C5Mo2Si3 (010) (space group Imm2), 22.9 Å film by LDA (remark: doubtful: it includes the strain energy of another functional's geometry) → surface formation energy 1.79 J m⁻²
K2PdF3Br (space group Amm2), (010) surface, 19.8 Å film by GAM (remark: doubtful: it includes the strain energy of another functional's geometry) → surface formation energy 0.37 J m⁻²